missing oxygen atom with 2 added hydrogen atoms near the Ge(001)/Al2O3 interface, 0.4 Å inside the amorphous Al2O3 layer from interface 1, the top (001) Ge face / HSE06 (remark: one site in one model; one charge is only metastable; the passivant doesn't stay bonded at the defect; this method missed its lab check) / thermodynamic transition level ε(0/-1) relative to the Ge valence band maximum: 2.17 eV / thermodynamic transition level ε(0/-2) relative to the Ge valence band maximum: 1.51 eV
oxygen vacancy near the interface of germanium (001) with GeO2, a-GeO2 side, 0.9 Å from interface 2, site with 2 Ge nearest neighbors / TASK (remark: one site in one model; a metastable level in HSE06; the same calculation in HSE06 missed its lab check) / thermodynamic transition level ε(-1/-2) relative to the Ge valence band maximum: 0.58 eV